First-principles data

| formula | case | functional | remark | result |
|---|---|---|---|---|
| V_O near the SiO2/Si(001) interface, model 3 | distance to interface 1 = 5.6 Å, in a-SiO2, Si coordination number 2 | TASK | one site in one model; one charge is only metastable; the same calculation in HSE06 missed its lab check | trap energy E_T − E_V for the +2/0 transition, referenced to the Si valence band -1.61 eV |
| interstitial O near the interface of HfO2/SiO2 on Si(001) | SiO2 on the top face of Si(001), in the amorphous SiO2 1.1 Å from interface 1, 2-fold Si-coordinated at charge 0, 2-fold at charge -2 | HISS | one site in one model; the defect moves or rebonds away from this site; not converged with the cell's size; its depth differs with its charge; the same calculation in HSE06 missed its lab check | trap energy E_T − E_V for the 0/-2 transition, referenced to the Si valence band 1.25 eV |